First-principles data

amorphous InGaZnO4 (cooled at 3 K/ps), O atom (bonded to 3 In and 1 Zn; 3.82 Å from the defect) at interstitial H (charge -1; as a hydroxyl; nearest metals In at 2.5 Å, Zn at 2.6 Å, In at 2.6 Å, Ga at 2.8 Å and Zn at 2.8 Å) by DFT-r2SCAN (remark: not checked against measurements; a learned potential made the glass; it may ionize in a larger cell; metals trap two of the electrons, and in HSE06 such forms are almost never as stable as charge +1; without the cell's charged background, about 0.2 eV higher per unit of positive charge; with the core hole its sign may differ) -> initial-state O 1s core-level binding energy shift relative to the O average in the defect-free film -0.35 eV, O 1s binding energy shift in the initial-state approximation, relative to the same atom without the defect -0.24 eV